| crystal | symmetry | system | method | remark | result | expt. |
|---|---|---|---|---|---|---|
| tetragonal ordered Pt2CuIn0.5Ga0.5 | I4/mmm | - | r2SCAN meta-GGA | - | R(589 nm) 57.17 %; index of refraction at 589 nm 2.870; extinction coefficient κ (λ = 589 nm) 3.439; extinction coefficient κ (λ = 193 nm) 1.888 | - |
| hexagonal MnAgS2 | P6_3/mmc | - | r2SCAN meta-GGA | doubtful: it relaxed to a cell whose proportions differ from the given one's by over 8% | R(589 nm) 25.86 %; index of refraction at 589 nm 2.816; extinction coefficient κ (λ = 589 nm) 0.795; index of refraction at 193 nm 1.154; extinction coefficient κ (λ = 193 nm) 1.175 | - |
| cubic AgCo2Nb | Pm-3m | - | DFT-LDA | - | R(589 nm) 61.47 %; index of refraction at 589 nm 3.184; extinction coefficient κ (λ = 589 nm) 3.943; index of refraction at 193 nm 1.116; extinction coefficient κ (λ = 193 nm) 1.941 | - |
| tetragonal Ag5ScMg4 | P4/mmm | - | r2SCAN meta-GGA | - | R(589 nm) 66.83 %; index of refraction at 589 nm 1.750; extinction coefficient κ (λ = 589 nm) 3.679; index of refraction at 193 nm 0.854; extinction coefficient κ (λ = 193 nm) 1.556 | - |
| In2AlSb3 | Cmcm | - | DFT (PBEsol) | - | R(589 nm) 74.78 %; index of refraction at 589 nm 2.916; extinction coefficient κ (λ = 589 nm) 5.559; index of refraction at 193 nm 0.436; extinction coefficient κ (λ = 193 nm) 2.276 | - |
| tetragonal CuNi4La2Si3 | P-4m2 | under biaxial strain of -0.5% in the (110) plane | r2SCAN meta-GGA | - | R(589 nm) 53.33 %; index of refraction at 589 nm 2.575; extinction coefficient κ (λ = 589 nm) 3.047; index of refraction at 193 nm 1.613; extinction coefficient κ (λ = 193 nm) 1.938 | - |
| MgBi2O6 | P42/mnm | +2% biaxial strain in the (001) plane, other dimensions held | DFT (PBEsol) | - | R(589 nm) 23.23 %; index of refraction at 589 nm 2.671; extinction coefficient κ (λ = 589 nm) 0.664; index of refraction at 193 nm 2.165; extinction coefficient κ (λ = 193 nm) 0.931 | - |
| hexagonal tungsten monocarbide | P-6m2 | - | DFT (PBEsol) | - | R(589 nm) 45.40 %; index of refraction at 589 nm 4.763; extinction coefficient κ (λ = 589 nm) 1.297; index of refraction at 193 nm 2.724; extinction coefficient κ (λ = 193 nm) 2.031 | - |
| tetragonal CoW5Nb4 | P4/mmm | - | r2SCAN meta-GGA | - | R(589 nm) 61.16 %; index of refraction at 589 nm 2.946; extinction coefficient κ (λ = 589 nm) 3.844; index of refraction at 193 nm 1.209; extinction coefficient κ (λ = 193 nm) 3.212 | - |
| Sc3GeN2 | P63/mmc | at 6 GPa | r2SCAN meta-GGA | - | R(589 nm) 50.51 %; index of refraction at 589 nm 2.372; extinction coefficient κ (λ = 589 nm) 2.793; index of refraction at 193 nm 1.958; extinction coefficient κ (λ = 193 nm) 1.782 | - |
| monoclinic ordered WAl0.5In0.5O4 | Cm | - | DFT (PBEsol) | doubtful: two programs disagree under PBEsol | R(589 nm) 21.67 % | - |
| RhPbS | P21/c | - | r2SCAN meta-GGA | - | R(589 nm) 52.94 %; index of refraction at 589 nm 3.991; extinction coefficient κ (λ = 589 nm) 3.002; index of refraction at 193 nm 1.343; extinction coefficient κ (λ = 193 nm) 1.827 | - |
| orthorhombic Au3Ge | Pmmn | - | r2SCAN meta-GGA | - | R(589 nm) 67.74 %; extinction coefficient κ (λ = 589 nm) 4.540; extinction coefficient κ (λ = 193 nm) 1.819 | - |
| rhombohedral GeCl3 | R-3 | under 2 GPa pressure | evGW0@r2SCAN | doubtful: the result may owe much to the strain of another method's geometry | R(589 nm) 7.417 %; index of refraction at 589 nm 1.749; index of refraction at 193 nm 2.089; extinction coefficient κ (λ = 193 nm) 0.000 | - |
| tetragonal Al2GaCo3 | I4/mmm | 67% unlike-species pairs, I4/mmm ordering | N12 | - | R(589 nm) 49.87 %; index of refraction at 589 nm 2.705; extinction coefficient κ (λ = 589 nm) 2.803; index of refraction at 193 nm 2.586; extinction coefficient κ (λ = 193 nm) 2.507 | - |
| MgSiO3 post-perovskite | Cmcm | - | r2SCAN meta-GGA | - | R(589 nm) 7.615 %; index of refraction at 589 nm 1.762; extinction coefficient κ (λ = 589 nm) 0.000; index of refraction at 193 nm 1.971; extinction coefficient κ (λ = 193 nm) 0.051 | MgSiO3 (enstatite (orthorhombic)): refractive index 1.65 (at 589 nm, single value) |